Calculated properties

With r2SCAN+D3(BJ), we obtain for CdI2-type silicon disulfide (P-3m1, No. 164) a ΔE relative to I-42d of 95.56 meV per atom.